{"formula": "(CH3)2NNH2 on the Ru(0001) surface at a hexafluoroacetylacetonate precoverage of 1.3 nm⁻²", "case": "1.59 nm² cell, hfac: hexafluoroacetylacetonate", "xc": "optB88-vdW//rev-vdW-DF2", "remark": "the same calculation in rev-vdW-DF2 missed its lab check on clean surfaces; the clean surface's cell may differ in width", "adsorption energy difference from the bare surface (positive if weaker) [eV]": -0.72}
{"formula": "Si0.5Ge0.5(100), with OH on each dimer's Si and H on its Ge, on alternate sides of the row", "case": "band of the O-H stretch of weakly hydrogen-bonded OH bonded to Si (2 modes per cell) at the reacting site after the step O-H* + HfCl4 → O-HfCl3* + HCl, cell area 1.2 nm²", "xc": "r2SCAN+rVV10", "remark": "one random arrangement of the alloy; the product may have lower forms; rough for a hydrogen-bonded group", "Morse estimate of the anharmonic vibrational wave number [cm⁻¹]": 3566}
{"formula": "monoclinic ZrO2", "case": "(Ta_Zr–Hf_Zr) defect complex, charge 0, spin 1/2, about C1 symmetry, nucleus: Ta with 7 O at 2.01 to 2.24 Å, part of the defect and with the most spin", "xc": "r2SCAN on HSE06 geometries", "remark": "transition-metal guests' couplings missed their lab check; the orbital term is left out, and may be large; the isotropic part lacks core polarization; in a test radical the isotropic part was over 25% off the all-electron value", "¹⁸¹Ta anisotropic hyperfine parameter b (A∥ = a + 2b) [MHz]": 63.1}
{"formula": "molybdenite (MoS2)", "sg": "P6_3/mmc, No. 194", "case": "(V_S–Ti_Mo) defect complex, 2H structure, lattice parameters fixed at measured values, net charge -2", "xc": "r2SCAN", "remark": "the vacancy's electrons may be shared out unevenly", "q_Bader(S) averaged over 3 atoms 2.5 Å from the defect center [e]": -0.77, "q_Bader(Mo) averaged over 2 atoms 2.5 Å from the defect center [e]": 1.00, "q_Bader(S) averaged over 2 atoms 3.3 Å from the defect center [e]": -0.68, "q_Bader(S) averaged over 2 atoms 3.4 Å from the defect center [e]": -0.73, "q_Bader(Mo) averaged over 2 atoms 3.4 Å from the defect center [e]": 1.21, "q_Bader(S) averaged over 2 atoms 4.0 Å from the defect center [e]": -0.67}
{"formula": "Ge(100)-p(2×2) (clean, buckled dimers)", "case": "Al atom (bonded to O and 2 C, and to Ge of the surface) of intact adsorbed AlMe2(OiPr), surface coverage 0.78 nm⁻²", "xc": "PBEsol ΔSCF on r2SCAN+rVV10 geometries", "remark": "its lab check passed, but had no case like this; its calibration, in a metal, may not carry over", "Al 2p3/2 binding energy (referenced to the vacuum level of the adsorbate-free surface, calibrated to one measured line) [eV]": 77.50}
{"formula": "hexagonal Ta5N6", "sg": "P6_3/mcm, No. 193", "case": "Os_Ta defect, most favorable crystallographically distinct site", "xc": "RPBE on r2SCAN geometries", "remark": "not checked against measurements", "heat of solution of osmium (references: bulk Os and bulk Ta) [eV]": 3.63}
{"formula": "amorphous In-Zn-O with In:Zn = 1:1", "case": "In atom (with a share of the trapped electrons; neighbours O at 2.08, 2.09 and 2.10 Å; nearest metal Zn at 2.60 Å; 1.22 Å from the defect) at an O vacancy (charge 0; the missing O was bonded to 1 In and 2 Zn; nearest metals In at 1.2 Å, Zn at 1.8 Å, Zn at 1.8 Å, In at 3.4 Å and Zn at 3.5 Å)", "xc": "LAK on r2SCAN geometries", "remark": "such values missed their lab check, which had only other elements; a learned potential made the glass", "C_Q (e²qQ/h) of ¹¹⁵In [MHz]": 93, "EFG tensor asymmetry": 0.66}
{"formula": "shorted capacitor of polar (Pca21) Hf0.5Zr0.5O2 (001) on Ti-ended TiN(111) and under Ir(111)", "case": "8 cation planes thick, ordered alloy, rock-salt TiN and fcc Ir strained to fit the film, abrupt single-domain model, polarization counted from cubic fluorite, polarized away from the top interface", "xc": "RPBE on r2SCAN+rVV10 geometries", "remark": "not checked against measurements; the top electrode is strained by up to 6.9%; the film became distorted at an interface", "out-of-plane internal field E_int in the film (positive if parallel to the polarization) [MV/cm]": -8.3}